With r2SCAN meta-GGA, we obtain for MgCu5Zn4 [P4/mmm] an average QTAIM atomic volume of Mg of 5.7 Å³, an average QTAIM atomic volume of Cu of 14.8 Å³ and an average QTAIM atomic volume of Zn of 12.4 Å³.

Calculations on Na2BaNpF8 [I-4m2] with r2SCAN+U yield an average QTAIM atomic volume of Na of 9.0 Å³, an average QTAIM atomic volume of Ba of 22.9 Å³, an average QTAIM atomic volume of Np of 15.7 Å³ and an average QTAIM atomic volume of F of 15.7 Å³.

Calculations on Na2ThBr6 [Pnnm] with r2SCAN+rVV10 yield an average QTAIM atomic volume of Na of 9.5 Å³, an average QTAIM atomic volume of Th of 21.2 Å³ and an average QTAIM atomic volume of Br of 42.1 Å³.

With r2SCAN meta-GGA, we obtain for Co5Ni7 [Cmmm] an average QTAIM atomic volume of Co of 10.4 Å³ and an average QTAIM atomic volume of Ni of 10.7 Å³.